DFT results

formula	symmetry	system	functional	result
NiCo₂O₄	I4₁/amd, #141	neutral Va_{Ni} defect, 28-atom simulation cell	DFT (r2SCAN)	density of electronic states g(E) within roughly 0.4 eV on either side of the Fermi level 0.347 states/eV per atom; DOS spin polarization near E_F -64.20 %; total spin moment per cell 8 μ_B; largest on-site spin moment 1.686 μ_B
Fe13CoIr2	P4/mmm	-	hybrid DFT (HSE06)	density of electronic states g(E) within roughly 0.4 eV on either side of the Fermi level 0.390 states/eV per atom; DOS spin polarization near E_F -47.85 %; largest on-site spin moment 3.209 μ_B; excess enthalpy over a mechanical mixture of P4/mmm Fe₁₃Ir₃ and P4/mmm Fe₁₃Co₃ 2.375 meV per atom
TiIr₄Zn₂Ga	P4/mmm, #123	Mg_{Ti} defect, on 1 of 4 sublattice sites	DFT (r2SCAN)	density of electronic states g(E) within roughly 0.4 eV on either side of the Fermi level 0.256 states/eV per atom
CuSbF₆	P3̄1c, #163	Ag_{Cu} defect, on 1 of 6 sublattice sites	DFT (r2SCAN)	density of electronic states g(E) within roughly 0.4 eV on either side of the Fermi level 0.477 states/eV per atom
TiNbV4	F-43m	-	BEEF-vdW	density of electronic states g(E) within roughly 0.4 eV on either side of the Fermi level 1.668 states/eV per atom
HfZr₃Bi₄	Pmmn, #59	Ta_{Hf} defect, on 1 of 4 sublattice sites	optB88-vdW	density of electronic states g(E) within roughly 0.4 eV on either side of the Fermi level 0.602 states/eV per atom
Sr₃TaTi₂O₉	P3̄m1, #164	neutral Ta_{Ti} defect, 45-atom simulation cell	rev-vdW-DF2	density of electronic states g(E) within roughly 0.4 eV on either side of the Fermi level 0.206 states/eV per atom
ScRh₂Pt	P4/mmm, #123	Zr_{Sc} defect, on 1 of 8 sublattice sites	r²SCAN+SOC	density of electronic states g(E) within roughly 0.4 eV on either side of the Fermi level 0.805 states/eV per atom